Computed values

transition-state theory on ωB97M-V//r²SCAN+rVV10 predicts that the reaction O-H* + Ga(tBu)3 → O-Ga(tBu)2* + isobutane (first ligand exchange) on hydroxylated β-Ga2O3(010) with a terminal-OH coverage of 5.8 per nm² and a bridging-OH coverage of 5.8 per nm² (1.37 nm² cell) (remark: r2SCAN+rVV10 missed its lab check on barriers; a lower path may exist) has a log10 of the rate constant of crossing the barrier in s⁻¹ (from the adsorbed state, 100 °C) of -1.0, a log10 of the rate constant of crossing the barrier in s⁻¹ (from the adsorbed state, 200 °C) of 2.0, a log10 of the rate constant of crossing the barrier in s⁻¹ (from the adsorbed state, 300 °C) of 3.9 and a log10 of the rate constant of crossing the barrier in s⁻¹ (from the adsorbed state, 400 °C) of 5.3.
r²SCAN+rVV10 predicts that one Cd atom on free-standing monolayer 1H-MoSe2 with O in place of one Se of the upper face (remark: this method missed its lab check) has a binding energy (at its deepest site, against the free atom, positive if bound) of 0.52 eV, an energy relative to the free atom (at the transition state for passing through) of 4.44 eV, an energy relative to bulk Cd (at its deepest site) of 0.81 eV, an energy relative to bulk Cd (at the transition state for passing through) of 5.77 eV, an energy relative to an adatom on the pristine sheet (at its deepest site) of -0.27 eV and an energy relative to an adatom on the pristine sheet (at the transition state for passing through) of 4.69 eV.
LC-ωPBE-D3(BJ)/SMD//B3LYP-D4 gives the aqueous cleavage of the Si-N bond of Si(NH2)2(OH)-NHSiH3 (a cluster model of silicon nitride) by HF (4 further explicit waters, etchant at 1 mol/L, associative path) (remark: this method missed its lab check; probably overstates the barrier, as another protonated group would leave first; ωB97M-V's Si-N barriers are far below those from measured etch rates) a Gibbs energy barrier at 25 °C (largest rise from the reactants or any minimum reached first) of 51.5 kJ/mol and a log10 of the Eyring rate per bond in s⁻¹ (25 °C, 1 mol/L of etchant) of 3.8.
RPBE predicts that Ru at the coherent interface of Ir(111) with Ru(0001) (one solute atom per 0.77 nm², matched at 1:1 surface cells, rotated by 0°, Ru strained by 0.5% and 0.5%) (remark: not checked against measurements; an idealized interface, with no sites tried inside the Ru) has a segregation energy from a substitutional site in bulk Ir (negative if bound) (most stable site) of 0.05 eV.
PBEsol on HSE06+D3(BJ) geometries predicts that a regular Sn-Al bond with added H (charge +1; 0.3 Å into the SnO from the interface; nearest its centre are Al at 1.3 Å, O at 1.7 Å and H at 1.8 Å) in a stack of amorphous Al2O3 on SnO(001) (remark: atoms' shifts narrowly missed their lab check; one small model of the interface; the passivant doesn't stay bonded at the defect; the named bond stays whole, and another breaks) has an initial-state O 1s binding-energy shift caused by the defect (one atom 4.6 Å from the defect's centre) of 0.40 eV.
HSE06 on r²SCAN geometries predicts that a Zn atom (bonded to 4 O; 3.40 Å from the defect) at an O vacancy (charge +2; the missing O was bonded to 2 In and 2 Zn; nearest metals In at 2.4 Å, In at 2.5 Å, Zn at 2.6 Å, Zn at 2.6 Å and Zn at 3.4 Å) in amorphous In-Zn mixed oxide with a molar In-to-Zn ratio of 1:5 (remark: such values missed their lab check; a learned potential made the glass) has a quadrupole coupling C_Q of ⁶⁷Zn of 19.2 MHz.
PBEsol ΔSCF on r²SCAN geometries gives an Al atom (bonded to 5 O at 1.81 to 1.94 Å; 2.3 Å from the defect's centre; 3.4 Å into the amorphous Al2O3 from the electrode's outer plane) at an O vacancy (3.8 Å into the amorphous Al2O3 from the electrode's outer plane) in a stack of W(110)/amorphous Al2O3/W(110) with an excess of 6.2 O atoms nm⁻² (remark: atoms' shifts narrowly missed their lab check; one small model of the interface; the stack has a lower, rebuilt form; includes a wider rearrangement of the stack; a lower structure may be missing; a final state screened by an electron from the metal, up to 1 eV under the poorly screened one; the frozen core made Al's shifts 12% off in test molecules) a core-level Al 2p binding-energy shift (relative to the same atom without the defect) of 0.32 eV, an initial-state part of the Al 2p shift (relative to the same atom without the defect) of 0.77 eV and a final-state (screening) part of the Al 2p shift (relative to the same atom without the defect) of -0.45 eV.
DFT-PBEsol predicts that rock-salt MgO with 1 Al for Mg and 1 N for O in 16 formula units (lowest arrangement found, stress-free, space group I4mm, pseudocubic axes a ≤ b ≤ c) (remark: the same calculation in r2SCAN+rVV10 missed its lab check) has a soft-mode frequency along a of 215 cm-1, a soft-mode frequency along b of 275 cm-1, a soft-mode frequency along c of 275 cm-1, a soft-mode share of the ionic permittivity along a of 0.19, a soft-mode share of the ionic permittivity along b of 0.12 and a soft-mode share of the ionic permittivity along c of 0.12.
rev-vdW-DF2 gives an ordered monolayer of the carboxylic acid C12H24O3 (R-COOH → RCOO* + ½ H2, R = 11-hydroxyundecyl) on bare TiN(100) surface (4.48 molecules per nm², 2 per cell) (remark: this kind of calculation missed its lab check; such tilts were far too large) a mean tilt of the tails from the surface normal of 37 degrees.
r²SCAN+rVV10 gives the nonpolar orthorhombic Pbcn polymorph of HfO2 at an Er cation fraction of 6.25% and a compensating O-vacancy site fraction of 1.56% (clamped to the polar phase's (001) plane at -2% biaxial strain, in its own lowest orientation, one quasi-random Hf30Er2O63 cell) a mean Bader charge of Er of 2.21 e, a mean Bader charge of Hf of 2.73 e and a mean Bader charge of O of -1.37 e.
optB88-vdW//rev-vdW-DF2 gives the reaction HI* + F* → HF* + I* on Mo(110) precovered with 10.7 F per nm² (1.12 nm² cell) (remark: the same calculation in rev-vdW-DF2 missed its lab check on clean surfaces' barriers; the layer has a lower arrangement that the search missed) an energy of the transition state less that on the clean surface, both relative to the gas of 0.71 eV.
r²SCAN on r²SCAN+rVV10 geometries predicts that the adsorbed product of the step C-H* + Hf(NMe2)4 → C-Hf(NMe2)3* + HNMe2 on diamond(111), with one H on each top C atom (coverage 1.14 per nm²) (remark: the product may have lower forms) has a shift of the vacuum level by the adsorbate (relative to the adsorbate-free surface) of -0.49 eV.